Simulation summary

[r2SCAN] ordered Ga0.5Al0.5Sb in P-4m2, (001) plane strained biaxially by +2.4% (remark: doubtful): electron band mass = 0.12 m₀
[PBEsol] ScAlP2 in P-4m2: electron band mass = 0.48 m₀
[PBEsol+D3] InGa3P4 in P-4m2 (remark: doubtful): electron band mass = 0.10 m₀
[r2SCAN] K4CdSb2 in R-3m: electron band mass = 0.25 m₀